DFT results

zinc-blende GaAs (space group F-43m, no. 216), Te–B defect pair (TeAs–BGa), charge +1, atom: B with 3 As at 2.15 Å and 1 Te at 2.39 Å, part of the defect by r2SCAN ΔSCF (remark: such values missed their lab check, which had only other elements; one k-point can split like atoms by about 0.3 eV) -> B 1s BE shift due to initial-state effects, relative to the B-on-Ga defect at q = 0 0.46 eV